Computed values

Be₄Te₃Se (P4̄3m) by rSCAN -> excess enthalpy over a mechanical mixture of F4̄3m BeTe and F4̄3m BeSe 30.10 meV per atom